formula & symmetry & case & functional & remark & surface energy [J/m²] \\
\hline
HfCoAl2 (170) surface & Cmcm & spin polarization neglected & r2SCAN & - & 2.2 \\
ordered MnGe0.25Si0.75 (010) surface & P2_1 & - & r2SCAN & - & 1.6 \\
Rb5PdO2Te & P4/mmm & (102) surface & r2SCAN+rVV10 & perhaps lowered by a distortion & 0.4 \\
AcIn3 (221) surface & Pm-3m & - & PBEsol & - & 0.7 \\
Y4P2S (01-15) surface & R-3m & - & r2SCAN & - & 0.9 \\
Mg2NiZnGe2 & P-4m2 & (111) surface, no spin & PBEsol & - & 1.0 \\
RbTlZnSiTe4 & C2/c & (11-1) surface & r2SCAN & - & 0.1 \\
ordered Cd0.5Zn0.5O (100) surface & Pmc2_1 & - & r2SCAN & - & 0.9 \\
Bi2MnTiO6 (001) surface & Pc & - & r2SCAN+U & may be polar & 1.0 \\
ordered MgSe0.5S0.5 (101) surface & I-42d & - & r2SCAN & - & 0.8 \\
B2PN & I-42d & (111) surface & r2SCAN & may be polar & 1.8 \\
Fe2CoRh (001) surface & Pmma & - & r2SCAN & - & 2.1 \\
WMo6 (11-26) surface & R-3m & - & r2SCAN+D4 & - & 3.7 \\
NaPbP (10-10) surface & P6_3mc & - & r2SCAN+rVV10 & - & 0.7 \\
CsLaCd2Te2S2 & R-3m & (0001) surface & r2SCAN+rVV10 & - & 0.4 \\
MnRh2O4 & Pnma & (001) surface & r2SCAN+U & - & 1.4 \\